First-principles data

Nb4Au (No. 69), -2.4% [001] uniaxial strain | r²SCAN | V/N: 17.7 Å^3/atom
C14H24Pb2 (No. 12) | PET-OMAD-S+D3(BJ) (machine-learned potential) | formation energy: 0.08 eV per atom
Sr2MgBN3 (No. 123) | MACE-MPA-0 (machine-learned potential) | V/N: 16.1 Å^3/atom
CaNiO2 (No. 123) | rigid-ion Morse (force field) (remark: doubtful: it relaxed to a cell whose proportions differ from the given one's by over 8%) | V/N: 12.1 Å^3/atom